compound	space group	method	result
orthorhombic Zr₄Ni₃Pd	Pmm2, no. 25	r²SCAN	mean atoms-in-molecules (AIM) basin volume for Zr 14.7 Å3; mean atoms-in-molecules (AIM) basin volume for Ni 18.9 Å3; mean atoms-in-molecules (AIM) basin volume for Pd 22.4 Å3
monoclinic La₂PdCu	P2₁/m, no. 11	r²SCAN	closest Pd–Cu contact distance 2.86 Å; closest La–Cu contact distance 3.05 Å